First-principles data

compound & case & functional & result \\
\hline
nickel monoarsenide & (10-10)-oriented slab, about 9 Å thick & DFT-PBEsol & lattice parameter along the a axis 3.601 angstrom; lattice parameter b 4.946 angstrom; average nearest-neighbor distance ⟨dNN⟩ 2.362 angstrom; thickness between the outermost atoms 8.010 angstrom \\
diamond (carbon) & (110) slab, 13.8 Å film, hydrogen-capped & r2SCAN+D3(BJ)-ATM & electron affinity 0.59 eV \\